According to r2SCAN, the (10-10) facet of C40 tantalum digermanide (P6422) (terminated by half a layer of Ta over 2 Ge) has an outer atoms move out from slab middle (Ta) of -0.46 Å. At the r2SCAN level, the (10-14) facet of CePtAl4Ge2 (R-3m) (terminated by Al over Al and Ge) shows an outer atoms move out from slab middle (Al) of -0.30 Å. At the r2SCAN level, the (011) facet of mcbirneyite (copper(II) orthovanadate) (terminated by Cu over O) shows an outer atoms move out from slab middle (Cu) of -0.94 Å. According to r2SCAN, the (010) facet of Y3Ge4 (Cmcm) (terminated by half a layer of Ge over Y) has an outer atoms move out from slab middle (Ge) of -0.48 Å. According to r2SCAN, the (110) facet of HoRh (Pm-3m) (terminated by HoRh over HoRh) has an outer atoms move out from slab middle (Ho) of 0.06 Å and an outer atoms move out from slab middle (Rh) of -0.21 Å. At the r2SCAN level, the (001) facet of HoPdGa (Pnma) (terminated by Ga over Pd) shows an outer atoms move out from slab middle (Ga) of -0.06 Å. At the r²SCAN+U level, the (100) facet of MnGeO4 (Cmmm) (terminated by O over MnGeO2) shows an outer atoms move out from slab middle (O) of 0.03 Å. According to r²SCAN+U, the (01-12) surface of FeCrO3 (R-3) (ending in 2 O over Fe) has an outer atoms move out from slab middle (O) of -0.05 Å. At the r²SCAN+rVV10 level, the (110) facet of Sr5As4 (Cmce) (terminated by half a layer of Sr over Sr and As) shows an outer atoms move out from slab middle (Sr) of 0.03 Å. At the r2SCAN level, the (-112) facet of SrRh2(P2O7)2 (P-1) (terminated by O over half a layer of O and O) shows an outer atoms move out from slab middle (O) of -0.43 Å. According to r2SCAN, the (100) surface of Cu2Ru3O8 (C2/m) (ending in Cu over 3 O) has an outer atoms move out from slab middle (Cu) of -0.61 Å. At the r2SCAN level, the (110) surface of Co2MnSn (Fm-3m) (ending in Co2MnSn over Co2MnSn) shows an outer atoms move out from slab middle (Co) of 0.04 Å, an outer atoms move out from slab middle (Mn) of -0.11 Å and an outer atoms move out from slab middle (Sn) of 0.12 Å.